First-principles data

r2SCAN on r2SCAN+rVV10 geometries gives reacted BCl3 (split into BCl2 (on Hf and O) and Cl (on Hf)) on clean (001)-oriented monoclinic HfO2 surface (at a coverage of 0.95/nm²) (remark: the surface is metastable, as it has a lower form; other products may be lower) a change in the vacuum energy level from the adsorbate-free to the adsorbate-covered surface of 0.23 eV.
rev-vdW-DF2 predicts that the ring-opening step C6(ring, ad) → C6(chain, ad) at the Rh(211) surface (chain-C6: a chain of bare carbon atoms, ring-C6: a ring of bare carbon atoms) (remark: not checked against measurements) has a reaction energy with each species adsorbed separately of -1.40 eV.
r2SCAN predicts that STHs (O-O peroxide defect, q = +2) in a-Ga-Zn-O (Ga/Zn = 1/2) (localized within a few Å of a VBM O site, initial d(O–Zn) = 1.86, 1.87, 1.87 Å, EF = E_CBM, vs. the pristine film) (remark: a learned potential made the glass; not checked against measurements, and a related check on crystals missed; one site in one model; the holes would rather be in the valence band) has a defect formation energy, q = +2 of 4.31 eV.
transition-state theory on r2SCAN+rVV10 predicts that the reaction HfCl4 → HfCl3* + Cl* at a full inhibitor layer of diethyl sulfide (bound by Et2S → C4H9S* + ½ H2; 2.7 per nm²) on clean Cu(111) (surface cell area 1.48 nm², p = 10 Pa) (remark: not checked against measurements; a higher saddle may lie on the way; the inhibitors move aside, over an unknown barrier; with estimated vibrations) has an Ea(from adsorbed state, 250 °C) in the Arrhenius rate law of 0.32 eV, a base-10 logarithm of the Arrhenius A factor for reaction from the adsorbed precursor state in s⁻¹ at 250 °C of 13.1, a decadic logarithm of the rate coefficient in s⁻¹ for reaction out of the adsorbed state at 250 °C of 10.1, a log10(k_rev/s⁻¹) at 250 °C of 10.9 and a log10(forward TOF / s⁻¹) at 250 °C, without the back reaction of 4.1.
r2SCAN+rVV10 predicts that TiCl4 adsorbed on clean Ru(0001) (slab cell with a surface area of 1.01 nm²) has an adsorption-induced change in cell dipole moment, positive with the positive end outward of 0.14 e Å, a ΔΦ of -0.30 eV, a zero-point vibrational energy correction to E_ads of 0.01 eV and a molar entropy of adsorption (harmonic) at 250 °C and 1 bar of -176 J/(mol K).
LDA gives an antiparallel bilayer of SnS2 on ZrS2 midway between AbC AcB and AbC BaC stacking (registry given bottom first, anions in caps, strained to a shared lattice constant a) (remark: not checked against measurements) an energy measured from that of the AbC AcB stacking sequence of 25.51 meV per unit cell, an interlayer distance between facing atomic planes of 2.933 angstrom and an electrostatic potential step Δφ across the slab (vacuum above minus below) of 35.7 mV.
HSE06-D3(BJ)//r2SCAN+rVV10 predicts that the reaction Ru(EtCp)* + H2 → RuH(EtCp)* + H* (with that H on an atom that held the fragment) on methylated amorphous SiO2 (a model of SiOCH), with 2.8 Si-CH3 and 1.4 OH per nm², carrying the product of O-H* + Ru(EtCp)(dmpd) → O-Ru(EtCp)* + Hdmpd (1.45 nm² cell) (remark: not checked against measurements; one patch of a glass that a learned potential made; the precursor's own reaction is doubtful; the slab may have a lower form) has a ΔE‡ (from the adsorbed state) of 0.94 eV, a TS energy relative to separated reactants of 0.40 eV and a reaction energy before product desorption, relative to the separated reactants of 0.29 eV.
B2GP-PLYP-D3(BJ)//ωB97X-D3(BJ) gives the gas-phase dissociative ionization e⁻ + HCN → CN + H⁺ + 2 e⁻ (parent molecule: hydrogen cyanide) (remark: this method's mean absolute error is over its lab check's limit) a thermochemical reaction threshold ΔE(0 K) of 19.09 eV.
PBEsol gives a cluster of 4 Ag atoms on Si(111) with each top Si atom bonded to one CH3 (no reaction with the surface) (remark: the same calculation in r2SCAN+rVV10 missed its lab check; the flat form may be barely stable, or a saddle) an energy of the heaped or upright form less the flat-lying form of -0.22 eV.
r2SCAN predicts that an O atom (bonded to 2 Ga and 1 Zn; 3.97 Å from the defect) at an O vacancy holding one H (charge -1; as H on metal; the missing O was bonded to 1 In and 3 Ga; nearest metals Ga at 2.0 Å, Ga at 2.2 Å, Ga at 2.5 Å, In at 2.5 Å and In at 2.9 Å) in amorphous InGaZnO4 (remark: such values missed their lab check; a learned potential made the glass; metals trap two of the electrons, and in HSE06 such forms are almost never as stable as charge +1) has a ¹⁷O quadrupolar coupling constant C_Q of 4.74 MHz and an electric-field-gradient (EFG) asymmetry η of 0.73.
PBE0-D3(BJ)/SMD//B3LYP-D4 predicts that peracetic acid oxidation of the Ge-H bond of the germanium model cluster GeH2(GeH3)-H in water (single-step oxidation in 1 M etchant, 3 extra water molecules treated explicitly) (remark: this method missed its lab check; the change with temperature is unreliable; B3LYP-D4 and ωB97M-V disagree, so the saddle may be misplaced; ωB97M-V's barriers for Ge and SiGe are far above those from measured etch rates) has a decadic logarithm of the Eyring–Polanyi rate per bond in s⁻¹ at 80 °C with etchant at 1 mol dm⁻³ of -3.3.
r2SCAN + T-matrix and Boltzmann transport gives Cr on Ga's site in zinc-blende GaAs (space group F-43m) (charge -1, 4 unpaired electrons, no free-carrier scattering, 1e20 defects/cm³) (remark: this method missed its lab check on dopants that give free carriers; the defect's scattering is probably a little low; leaves out scattering by the defect's spin or reorientation; rough, as its electronic state depends on the k-points; sensitive to a small gap between the defect's levels) a lattice contribution to thermal conductivity at room temperature including boundary scattering with Lb = 20 nm of 5.45 W m⁻¹ K⁻¹, a lattice contribution to thermal conductivity at room temperature including boundary scattering with Lb = 100 nm of 9.49 W m⁻¹ K⁻¹ and a lattice contribution to thermal conductivity at room temperature including boundary scattering with Lb = 1000 nm of 12.8 W m⁻¹ K⁻¹.
ωB97X-D3(BJ) gives the reaction of Ga(CH3)3 with HI to form Ga(CH3)2I and CH4 in the gas phase a ΔrS(298 K, 1 bar) of -8.2 J/(mol K) and a zero-point energy correction to the reaction enthalpy of 13.6 kJ mol⁻¹.
detailed balance with unit sticking on optB88-vdW//rev-vdW-DF2 gives NHNH adsorbed on the Mo (321) facet (remark: the same calculation in rev-vdW-DF2 missed its lab check on binding energies) a log10(k_des/s⁻¹) at 200 °C of -19.8, a log10(k_des/s⁻¹) at 300 °C of -13.3 and a log10(k_des/s⁻¹) at 400 °C of -8.8.
PBEsol on r2SCAN geometries predicts that the CTB on (111) in BAs (space group F-43m, No. 216) (rotation twin, 3% tensile strain normal to the plane, including the work done against that constant stress) has an electron potential energy discontinuity at the fault, positive if higher on the cation-face side of -0.016 eV.
transition-state theory on HSE06-D3(BJ)//r2SCAN+rVV10 predicts that MoOF4 adsorbed on amorphous WO3 with 4.1 × 10¹⁴ OH/cm² (model of W native oxide) (surface cell area 1.46 nm², p = 10 Pa) (remark: not checked against measurements; one patch of a glass that a learned potential made) has a log10 θ_mol,eq (fractional, non-reactive) at 250 °C of -4.4.
ωB97M-V//ωB97X-D3(BJ) predicts that the gas-phase dissociation GaMe3(NH3)⁺ → GaMe2(NH3)⁺ + CH3 (remark: not checked against measurements) has a D(0 K) of 0.41 eV.
ωB97M-V//r2SCAN+rVV10 predicts that the reaction O-H* + Si(nBu)(OH)3 → O-Si(nBu)(OH)2* + H2O (Si(nBu)(OH)3 = butyltrihydroxysilane) on amorphous Al2O3 with 7.2 OH per nm² (1.11 nm² cell) (remark: not checked against measurements; one patch of a glass that a learned potential made; the slab has a lower form) has a reaction energy before product desorption, relative to the separated reactants of -1.50 eV, a ΔE, separated reactants → separated products of -0.82 eV and an energy of desorption of the volatile product of 0.68 eV.
HSE06 ΔSCF on r2SCAN geometries gives an O atom (neighbours Ga at 1.82 Å (which has 4 O), Ga at 1.92 Å (4 O), Zn at 1.99 Å (4 O)) in amorphous oxide with a metal composition of In:Ga:Zn = 1:3:2 (defect-free, melt-quenched sample 5) (remark: not checked against measurements; a learned potential made the glass) a ΔBE(O 1s) relative to the O mean in the defect-free film of -0.39 eV.
ωB97M-V//ωB97X-D3(BJ) predicts that gaseous GeCpMe3 (name: (cyclopentadienyl)trimethylgermane) (remark: not checked against measurements; spin-contaminated; the ion is at best metastable) has a VDE of the anionic complex of weakly interacting fragments of 1.89 eV.
PBE0-D3(BJ) on r2SCAN+rVV10 geometries gives the reaction Si-CH3 + NH3 → Si-NH2 + CH4 of one molecule with one Si-CH3 bond in a-SiC:H with 42 at.% H (modeled as Si40C44H60) (at one 1.87 Å bond picked for a low transition state, with the attacked Si bonded to 1 H and 3 C, and the leaving C to 3 H and 1 Si at angles of 107°, 112° and 114° to the bond) (remark: the same calculation in r2SCAN+rVV10 missed its lab check on reaction energies; the glass is a bond-switching model) a reaction energy E_rxn (w.r.t. the isolated molecule and bare glass, by-product outgassed, negative if downhill) of -0.56 eV.
LAK ΔSCF on r2SCAN geometries predicts that a Ti atom (bonded to 1 O at 2.00 Å, 1 C at 2.09 Å and 4 Al at 2.74 to 3.05 Å; in the electrode's outer plane) in a stack of amorphous HfO2 between Ti3AlC(001) electrodes (remark: atoms' shifts narrowly missed their lab check; one small model of the interface; the stack's own moments are left out) has a Ti 2p3/2 XPS peak position in binding energy (EF = 0, calibrated to one measured peak) of 454.14 eV and a shift in Ti 2p binding energy from its average over the electrode's interior titanium atoms of -0.03 eV.
HISS predicts that one N atom replacing one O atom in amorphous In-Ga-Zn oxide (In:Ga:Zn atomic ratio 3:1:1) (where the host O had bonds of 1.87 Å to Ga and 2.18, 2.25 and 2.30 Å to In, Fermi level at the bottom of the conduction band, with respect to 1/2 N2 and 1/2 O2) (remark: a learned potential made the glass; not checked against measurements, and a related check on crystals missed; a single hole may be bound too weakly; one site in one model) has a defect formation energy, q = 0 of 5.11 eV.
harmonic transition-state theory on RPBE//rev-vdW-DF2 gives the reaction Mo((CH3)3CNH)(NH)* → Mo((CH3)3CN)(NH)* + H* on Mo/N-terminated β-Mo2N(001) (remark: the barrier may be too low, as DFT didn't follow the whole path) a log10 of the forward rate constant in s⁻¹ at 200 °C of 6.5, a log10 of the forward rate constant in s⁻¹ at 300 °C of 7.7 and a log10 of the forward rate constant in s⁻¹ at 400 °C of 8.5.
r2SCAN+rVV10//rev-vdW-DF2 gives the surface reaction Ta(NH)I5(ads) + H(ads) → Ta(NH)I4(ads) + HI(ads) on N-terminated ε-TaN(10-11) (remark: the same calculation in rev-vdW-DF2 missed its lab check; may include the slab's own magnetism; a pose with a barely broken bond is lower; the barrier may be far too high, as the path may not begin at the reactant's lowest pose; probably too high; only an estimate, as no saddle converged) an activation energy relative to the separately adsorbed reactants of 2.48 eV.
ωB97X-D3(BJ) gives gaseous FeCl2⁺ (sextet, cation of: iron dichloride) a Hirshfeld atomic charge of Fe of 0.87 e, a partial charge per Cl atom (Hirshfeld) of 0.07 e, a Hirshfeld spin density on Fe of 4.10 and a Hirshfeld spin density on each chlorine atom of 0.45.
r2SCAN+rVV10 predicts that vanadium on W's site beside O on Se's site in free-standing monolayer 2H-WSe2 (remark: not checked against measurements) has a binding energy (positive means attraction) for neutral pair from neutral constituents of 0.14 eV.
r2SCAN gives the C-H pair (C_Si–H_i) in beta-Si3N4 (charge +1, C1 symmetry, local vibrational mode: the highest of 5, mainly a stretch of N-H) a fraction of the mode's kinetic energy localized on the defect's H atom of 0.94, a fraction of the mode's kinetic energy on one N atom 1.00 Å from the defect H atom of 0.06 and a vibration angle of the defect's H atom with respect to the c-axis of 41 degrees.
PBEsol + Boltzmann transport gives CsCl-type RuAl(110) roughened by a two-layer-high mound of about one monolayer of its own atoms (simulation cell covering 101 Å² of surface) (remark: the same calculation in r2SCAN missed its lab check on pure metals) a degree of diffuse electron scattering, 1 - p (0 when purely specular) of 0.814, a direction-averaged (ρ − ρ_bulk)·d per surface of a thick film of 8.84 μΩ cm nm, a resistivity size-effect coefficient per surface, Δρ × t, thick-film limit, transport along [001] of 5.14 μΩ cm nm and a resistivity size-effect coefficient per surface, Δρ × t, thick-film limit, transport along [1-10] of 12.56 μΩ cm nm.
r2SCAN gives an O atom (bonded to 2 In and 1 Zn; 2.79 Å from the defect) at an O vacancy (charge +2; the missing O was bonded to 2 In and 2 Zn; nearest metals Zn at 2.3 Å, In at 2.5 Å, Zn at 2.6 Å, In at 3.1 Å and In at 3.3 Å) in amorphous oxide with a metal composition of In:Ga:Zn = 4:2:3 (remark: not checked against measurements; a learned potential made the glass; without the cell's charged background, about 0.2 eV higher per unit of positive charge; with the core hole its sign may differ) an initial-state O 1s core-level shift (CLS) from the mean O binding energy in the defect-free film of -0.13 eV and an initial-state contribution to the O 1s binding energy shift, referenced to the same atom with no defect present of 0.20 eV.
HSE06 predicts that a Ru substitutional on Al in CuAu-ordered Ga0.5Al0.5As (space group P-4m2, No. 115) (ordered compound, μi set to the pure elements) (remark: a hybrid suits this metal reservoir poorly; not checked against measurements) has a defect formation energy E^f for a mid-gap Fermi level of 2.54 eV, a most stable charge state with the Fermi level at midgap of 0.00 e, a defect formation energy at the valence band maximum (q = +1) of 1.72 eV, a defect formation energy at the valence band maximum (q = 0) of 2.54 eV, a defect formation energy at the valence band maximum (q = -1) of 3.82 eV and a defect formation energy at the valence band maximum (q = -2) of 5.51 eV.